DFT results

SnSi3 in P-4m2, (001) plane strained biaxially by +3%, remaining dimensions unchanged by PET-OMat-S (machine-learned potential) -> minimum optical phonon frequency ω_min at the Γ point (imaginary modes negative) 107.7 cm^-1
w-BN, (0001) plane strained biaxially by +1.5%, remaining dimensions unchanged by DFT (PBEsol) -> minimum optical phonon frequency ω_min at the Γ point (imaginary modes negative) 466.9 cm^-1, one-third of the trace of the high-frequency dielectric tensor 4.601 [lab value: unstrained BN (cubic): electronic permittivity 4.5 (polycrystal, 298 K, hot-pressed compact of crystallites, infrared reflectivity oscillator analysis)]